When polar orthorhombic (Pca21) HfO2 with Sr on 3.12% of the cation sites and compensating vacancies on 1.56% of the O sites ((001) thin film under -2% biaxial strain, one quasirandom Hf31SrO63 supercell) is calculated with r²SCAN+rVV10, the mean qB(Sr) is 1.58 e, the mean qB(Hf) is 2.72 e and the mean qB(O) is -1.36 e.
We ran r²SCAN+rVV10 on polar orthorhombic (Pca21) Hf0.5Zr0.5O2 with Sr on 3.12% of the cation sites and compensating vacancies on 1.56% of the O sites ((111) thin film under -3% biaxial strain, one quasirandom Zr16Hf15SrO63 supercell) and found that its mean qB(Sr) is 1.58 e, its mean qB(Hf) is 2.72 e, its mean qB(Zr) is 2.68 e and its mean qB(O) is -1.35 e.